| Formula | System | Theory | Remark | Result |
|---|---|---|---|---|
| α-cristobalite SiO2(101) surface with 4.9 single silanol groups/nm² | reaction O-H* + SiI4 → O-SiI3* + HI (first ligand exchange), cell area 1.63 nm² | r²SCAN+rVV10 | - | highest occupied level of the slab relative to the vacuum level before the reaction -8.31 eV; position of the initial slab's lowest empty electronic state relative to E_vac -1.60 eV; outward dipole change Δμ per cell (TS − initial surface) -0.17 e Å |
| Ge(100)-(2×1), with one H on each dimer atom | etch step (*Ge)2(*GeH)Ge• + CH3Cl(g) → (*Ge)2(*GeH)GeCl + CH3(g) (the dangling bond taking Cl from CH3Cl), 1.28 nm² cell | r²SCAN+rVV10 | its k-points omit Γ, so the gap may be too wide | highest occupied level of the slab relative to the vacuum level before reaction -4.93 eV; lowest unoccupied orbital energy of the initial slab on the absolute vacuum scale -4.18 eV; position of the slab's highest occupied electronic level after the step and loss of any gaseous product (vacuum level set to zero) -5.22 eV |